Simulation summary

Task: estimate the B3LYP-D4/C-PCM result for the third transition state in the aqueous cleavage of the Ge-Ge bond of Ge(GeH3)(OH)2-GeH3 (a cluster model of germanium) by HF2⁻ (6 further explicit waters, etchant at 1 mol/L, associative path; at this point: H transfer).
Answer: Ge-Ge bond distance (bond to the leaving group) 4.912 Å and magnitude of the imaginary wavenumber 912 cm⁻¹

Task: estimate the B3LYP-D4/C-PCM result for the third intermediate in the aqueous oxidation of the Ge-Ge bond of Ge(OH)3-GeH3 (a cluster model of germanium) by peracetic acid with HF (3 further explicit waters, etchant at 1 mol/L, its parts already together, multistep oxidation; at this point: adduct).
Answer: Ge-Ge bond distance (bond to the leaving group) 2.456 Å, Ge-F bond length (entering group) 1.862 Å and entering group–reaction centre–leaving group bond angle 97 deg

Task: estimate the B3LYP-D4/C-PCM result for the first intermediate in the aqueous cleavage of the Ge-Ge bond of Ge(GeH3)2(OH)-GeH3 (a cluster model of germanium) by water (helped by NH3) (3 further explicit waters, etchant at 1 mol/L, associative path; at this point: adduct).
Answer: Ge-Ge bond distance (bond to the leaving group) 2.445 Å